When an O atom (bonded to 2 In and 1 Ga; 3.75 Å from the defect) at an O vacancy (charge 0; the missing O was bonded to 2 In and 1 Ga; nearest metals In at 1.9 Å, In at 2.0 Å, Ga at 2.9 Å, Zn at 3.9 Å and Zn at 4.0 Å) in low-density amorphous InGaZnO₄ (5.53 g/cm³) is calculated with r²SCAN (remark: not checked against measurements; a learned potential made the glass; with the core hole its sign may differ), the initial-state O 1s core-level shift (CLS) from the mean O binding energy in the defect-free film is -0.40 eV and the O 1s binding energy shift without final-state effects, relative to the same atom in the absence of the defect is -0.12 eV. We ran r²SCAN on an Pb atom dissolved interstitially in amorphous InGaZnO₄ (charge +4, Fermi level at mid-gap, mean over cells' lowest sites) (remark: not checked against measurements; a learned potential made the glass) and found that its solution energy relative to bulk Pb is -0.29 eV and its insertion energy relative to an isolated Pb atom is -3.10 eV.